We ran r2SCAN+rVV10 on ordered Hg0.8Cd0.2Se (space group I-4m2) and found that its volumetric mass density is 7.53 g/cm³, its energy relative to the most stable decomposition products is 21 meV per atom, its atomisation energy per atom is 2.11 eV per atom and its DOS at EF is 0.00 per eV per atom.
When PbI2 (space group Pnma) is calculated with r2SCAN+rVV10, the volumetric mass density is 6.68 g/cm³ and the atomisation energy per atom is 2.70 eV per atom. When PbI2 (P-3m1) is measured, the cohesive energy is 140.5 kcal/mol (298 K). When PbI2 (hexagonal, P-3m1) is measured, the density is 6160 kg/m³ (298 K).
We ran r2SCAN+rVV10 on PbAlI5 (space group I-4) and found that its volumetric mass density is 4.98 g/cm³, its energy relative to the most stable decomposition products is 36 meV per atom and its atomisation energy per atom is 2.72 eV per atom.
We ran r2SCAN meta-GGA on Tl4Al3Ge3O12Br (space group P-43n) and found that its volumetric mass density is 5.16 g/cm³, its energy relative to the most stable decomposition products is 26 meV per atom and its atomisation energy per atom is 4.90 eV per atom.
When SrPd2Al3 (space group P6/mmm) is calculated with r2SCAN meta-GGA, the volumetric mass density is 5.61 g/cm³, the energy relative to the most stable decomposition products is 43 meV per atom, the atomisation energy per atom is 4.17 eV per atom and the DOS at EF is 0.51 per eV per atom.
We ran r2SCAN meta-GGA on MoRb2O3F2 (space group Pm) and found that its volumetric mass density is 3.70 g/cm³, its energy relative to the most stable decomposition products is 3 meV per atom and its atomisation energy per atom is 4.76 eV per atom.
We ran r2SCAN meta-GGA on Li2MgSb (space group F-43m) and found that its volumetric mass density is 3.23 g/cm³, its energy relative to the most stable decomposition products is 284 meV per atom, its atomisation energy per atom is 2.20 eV per atom and its DOS at EF is 0.34 per eV per atom.
We ran r2SCAN meta-GGA on BaPb2P2 (space group R3m) and found that its volumetric mass density is 6.55 g/cm³ and its atomisation energy per atom is 3.51 eV per atom.
We ran r2SCAN meta-GGA on Cs2SO4 (space group P-3m1) and found that its volumetric mass density is 4.08 g/cm³, its energy relative to the most stable decomposition products is 32 meV per atom and its atomisation energy per atom is 4.25 eV per atom. Experimentally, Cs2SO4 (orthorhombic, Pnma) has a density of 4.243 g/cm³ (single crystal, 293 K).
We ran r2SCAN+rVV10 on V2O5 (space group P321) and found that its volumetric mass density is 2.49 g/cm³ and its atomisation energy per atom is 5.85 eV per atom. When V2O5 (Pmmn) is measured, the density is 3.357 g/cm³ and the cohesive energy is 5.6292 eV per atom (0 K).
When BePtSi (space group Pnma) is calculated with r2SCAN meta-GGA, the volumetric mass density is 9.86 g/cm³, the energy relative to the most stable decomposition products is 151 meV per atom, the atomisation energy per atom is 5.14 eV per atom and the DOS at EF is 0.22 per eV per atom.
When Bi3TlLi2F16 (space group P-4) is calculated with r2SCAN meta-GGA, the volumetric mass density is 6.32 g/cm³, the energy relative to the most stable decomposition products is 50 meV per atom and the atomisation energy per atom is 3.61 eV per atom.
We ran r2SCAN meta-GGA on In(SH)S (space group P21/m) and found that its volumetric mass density is 3.55 g/cm³ and its atomisation energy per atom is 3.17 eV per atom.
When LaRb5O4 (space group Pmmn) is calculated with r2SCAN meta-GGA, the volumetric mass density is 3.97 g/cm³, the energy relative to the most stable decomposition products is 8 meV per atom and the atomisation energy per atom is 3.66 eV per atom.
When In2Li3 (space group R-3m) is calculated with r2SCAN meta-GGA, the volumetric mass density is 4.39 g/cm³, the energy relative to the most stable decomposition products is -8 meV per atom, the atomisation energy per atom is 2.28 eV per atom and the DOS at EF is 0.20 per eV per atom.
When SnNbS2 (space group P63/mmc) is calculated with rev-vdW-DF2, the volumetric mass density is 5.46 g/cm³, the energy relative to the most stable decomposition products is -34 meV per atom and the DOS at EF is 0.29 per eV per atom. When it is measured, the density is 5.51 g/cm³ (X-ray density, X-ray powder diffraction).
We ran r2SCAN+rVV10 on OsReTiSb (space group P4/nmm) and found that its volumetric mass density is 14.56 g/cm³, its atomisation energy per atom is 6.12 eV per atom and its DOS at EF is 0.045 per eV per atom.
We ran r2SCAN meta-GGA on La4BC5 (space group P4/mmm) and found that its volumetric mass density is 6.06 g/cm³, its atomisation energy per atom is 6.34 eV per atom and its DOS at EF is 0.28 per eV per atom.
We ran r2SCAN+rVV10 on ZnIn2Te4 (space group P-42m) and found that its volumetric mass density is 5.71 g/cm³ and its atomisation energy per atom is 2.90 eV per atom. Measurements on ZnIn2Te4 (defect chalcopyrite, I-4) find a density of 5.83 g/cm³.
When CaAl2Sb2 (space group R-3m) is calculated with r2SCAN+rVV10, the volumetric mass density is 3.98 g/cm³, the energy relative to the most stable decomposition products is 48 meV per atom and the atomisation energy per atom is 3.58 eV per atom.
We ran r2SCAN meta-GGA on TaK3Se4 (space group I-43m) and found that its volumetric mass density is 3.92 g/cm³, its energy relative to the most stable decomposition products is 14 meV per atom and its atomisation energy per atom is 3.90 eV per atom.
We ran r2SCAN+rVV10 on Pd2ZrTe2 (space group I-42d) and found that its volumetric mass density is 7.55 g/cm³, its energy relative to the most stable decomposition products is 33 meV per atom and its atomisation energy per atom is 4.72 eV per atom.
We ran r2SCAN meta-GGA on Sc2H3P3O9 (space group P63/m) and found that its volumetric mass density is 2.34 g/cm³, its energy relative to the most stable decomposition products is 8 meV per atom and its atomisation energy per atom is 5.41 eV per atom.
When SnF2 (space group P4/nmm) is calculated with r2SCAN+rVV10, the volumetric mass density is 5.67 g/cm³ and the atomisation energy per atom is 4.13 eV per atom. In experiments on SnF2 (C2/c), the cohesive energy is 3.81 eV per atom (heats of formation). In experiments on SnF2 (monoclinic, C2/c), the density is 4.87 g/cm³ (293 K).